{"formula": "Br1 O2 Sb1 Zn1", "sg": "P4mm, no. 99", "case": "orbitals: Br O Sb Zn", "xc": "r2SCAN+D4", "Zn s fraction of N(E_F) for the isolated layer [%]": 0.0, "Zn d contribution to the monolayer DOS at the Fermi level [%]": 1}